When Ba3CaGe2O8 in P-3m1 is calculated with HSE06 (remark: doubtful: two programs disagree under PBEsol), the avg. NN distance r_NN is 1.963 Å.
When Cd2PbSe2Te in P3m1 (lattice fixed to that of Cd2HgSe2Te) is calculated with r2SCAN, the avg. NN distance r_NN is 2.705 Å and the mean bond length between the Pb site and its 4 nearest neighbours is 2.991 Å.
We ran r2SCAN on Sn2Cd3Te5 in R-3m (lattice fixed to that of Sn2Ge3Te5) and found that its avg. NN distance r_NN is 3.049 Å and its mean bond length between the Cd site and its 6 nearest neighbours is 3.031 Å.
We ran PBEsol on Cu2TiS3 in Cc (lattice fixed to that of Cu2SnS3) and found that its avg. NN distance r_NN is 2.306 Å and its mean bond length between the Ti site and its 4 nearest neighbours is 2.328 Å.
We ran r2SCAN on Ga8As3Sb5 in P3m1 (applied [11-20]–[1-100] shear of +1.5%) and found that its avg. NN distance r_NN is 2.545 Å, its smallest first-neighbour distance of antimony is 2.603 Å and its first-shell Sb bond distance (max.) is 2.673 Å.
When PbBi2O6 in P-31m (lattice fixed to that of CaBi2O6) is calculated with r2SCAN, the avg. NN distance r_NN is 2.142 Å and the mean bond length between the Pb site and its 6 nearest neighbours is 2.455 Å.
We ran r2SCAN+rVV10 on Co3PtSe4S4 in C2/m (lattice fixed to that of Co3NiSe4S4) and found that its avg. NN distance r_NN is 2.276 Å and its mean bond length between the Pt site and its 6 nearest neighbours is 2.388 Å.
We ran PBEsol on Rb2GeBr4 in I4/mmm (on the lattice of Cs2GeBr4) and found that its avg. NN distance r_NN is 2.998 Å and its mean bond length between the Rb site and its 9 nearest neighbours is 3.762 Å.
When Sc2ZrTiCo4 in P4/mmm ((100)-plane biaxial strain: +3.6%, cell clamped out of plane) is calculated with r2SCAN (remark: doubtful), the avg. NN distance r_NN is 2.716 Å, the smallest first-neighbour distance of titanium is 2.692 Å and the first-shell Ti bond distance (max.) is 2.768 Å.
When HfZr3Ti4Ge4 in Amm2 (-3.6% biaxial strain in the (010) plane, other dimensions held) is calculated with r2SCAN, the avg. NN distance r_NN is 2.641 Å, the smallest first-neighbour distance of hafnium is 2.678 Å and the first-shell Hf bond distance (max.) is 2.772 Å.
When Hf4Co2Cu in R-3m is calculated with r2SCAN (remark: doubtful), the avg. NN distance r_NN is 2.638 Å and the lattice parameter c is 21.28 Å.
When Cu2GaAlSe4 in Aem2 (+3.6% biaxial strain in the (001) plane, other dimensions held) is calculated with r2SCAN, the avg. NN distance r_NN is 2.430 Å, the smallest first-neighbour distance of gallium is 2.442 Å and the first-shell Ga bond distance (max.) is 2.557 Å.
When WV3O8 in P2/m (applied [010]–[001] shear of +3.6%) is calculated with PBEsol, the avg. NN distance r_NN is 1.905 Å, the smallest first-neighbour distance of tungsten is 1.915 Å and the first-shell W bond distance (max.) is 2.008 Å.
When Hf5ZrSn2Ge in Amm2 (+2.4% [010] uniaxial strain, lateral dimensions fixed) is calculated with r2SCAN, the avg. NN distance r_NN is 2.852 Å, the smallest first-neighbour distance of zirconium is 2.706 Å and the first-shell Zr bond distance (max.) is 3.320 Å.
We ran PBEsol on YSi2 in C2/c (lattice fixed to that of NpSi2) and found that its avg. NN distance r_NN is 2.508 Å and its mean bond length between the Y site and its 12 nearest neighbours is 3.001 Å.
When Hg4Zn3Se2Te5 in R3m (applied [1-100]–[0001] shear of +3%) is calculated with r2SCAN, the avg. NN distance r_NN is 2.657 Å, the smallest first-neighbour distance of mercury is 2.650 Å and the first-shell Hg bond distance (max.) is 2.834 Å.
We ran r2SCAN on Ga5Al2As3Sb4 in R3m (lattice fixed to that of Ga5Al2P3Sb4) and found that its avg. NN distance r_NN is 2.501 Å and its mean bond length between the As site and its 4 nearest neighbours is 2.482 Å.
When VCdBr4 in C2/m (spins up-up-down) is calculated with rVV10, the avg. NN distance r_NN is 2.689 Å.
We ran r2SCAN on V4Al in Fmmm (on the lattice of Nb4Al) and found that its avg. NN distance r_NN is 2.733 Å and its mean bond length between the V site and its 14 nearest neighbours is 3.004 Å.
We ran PBEsol on BaLa2Ir in R-3m (lattice fixed to that of BaLa2Co) and found that its avg. NN distance r_NN is 3.110 Å and its mean bond length between the Ir site and its 6 nearest neighbours is 2.803 Å.
When WInOBr4 in C2/m ((100)-plane biaxial strain: -4.5%, cell clamped out of plane) is calculated with rev-vdW-DF2, the avg. NN distance r_NN is 2.416 Å, the smallest first-neighbour distance of tungsten is 1.818 Å and the first-shell W bond distance (max.) is 1.818 Å.
We ran r2SCAN on α-SrSiO3 in C2/c (+2.4% [010] uniaxial strain, lateral dimensions fixed) and found that its avg. NN distance r_NN is 1.791 Å, its smallest first-neighbour distance of strontium is 2.478 Å and its first-shell Sr bond distance (max.) is 2.800 Å.
When Fe6GaGe in P-6m2 ((0001)-plane biaxial strain: -3%, cell clamped out of plane) is calculated with r2SCAN, the avg. NN distance r_NN is 2.450 Å, the smallest first-neighbour distance of germanium is 2.508 Å and the first-shell Ge bond distance (max.) is 2.586 Å.
When Ti2NbCo4Ge4 in Immm (+1.5% biaxial strain in the (010) plane, other dimensions held) is calculated with r2SCAN, the avg. NN distance r_NN is 2.431 Å, the smallest first-neighbour distance of titanium is 2.707 Å and the first-shell Ti bond distance (max.) is 2.791 Å.
When Fe2BC in P-6m2 (lattice fixed to that of Ru2BC) is calculated with PBEsol, the avg. NN distance r_NN is 2.099 Å and the mean bond length between the Fe site and its 6 nearest neighbours is 2.152 Å.
We ran PBEsol on CuAu-I-type PtMn (+2.25% [100] uniaxial strain, lateral dimensions fixed) and found that its avg. NN distance r_NN is 2.695 Å, its smallest first-neighbour distance of platinum is 2.695 Å and its first-shell Pt bond distance (max.) is 2.804 Å.
When TiNBr in R-3m ((0001)-plane biaxial strain: +1.5%, cell clamped out of plane) is calculated with r2SCAN+D3(BJ), the avg. NN distance r_NN is 2.240 Å, the smallest first-neighbour distance of bromine is 2.760 Å and the first-shell Br bond distance (max.) is 3.024 Å.
We ran PBEsol on LuAlH6 in R-3m (on the lattice of NdAlH6) and found that its avg. NN distance r_NN is 1.816 Å and its mean bond length between the Lu site and its 12 nearest neighbours is 2.303 Å.
When a two-dimensional crystal of ZnCl2 (in-plane ε_xx = ε_yy = -0.75%) is calculated with PBEsol, the avg. NN distance r_NN is 2.438 Å, the thickness between the outermost atoms is 2.747 Å, the smallest first-neighbour distance of chlorine is 2.438 Å and the first-shell Cl bond distance (max.) is 2.438 Å.
We ran HSE06 on Zn2SnGeN4 in Pmn21 ((010)-plane biaxial strain: +2.25%, cell clamped out of plane) and found that its avg. NN distance r_NN is 1.953 Å, its smallest first-neighbour distance of zinc is 2.063 Å and its first-shell Zn bond distance (max.) is 2.112 Å.
When BaMgCu in P4/nmm (on the lattice of BaMgAu) is calculated with r2SCAN, the avg. NN distance r_NN is 2.972 Å and the mean bond length between the Cu site and its 4 nearest neighbours is 2.742 Å.
When In3GaAs3Sb in Amm2 (lattice fixed to that of In3GaP3Sb) is calculated with r2SCAN, the avg. NN distance r_NN is 2.513 Å and the mean bond length between the As site and its 4 nearest neighbours is 2.557 Å.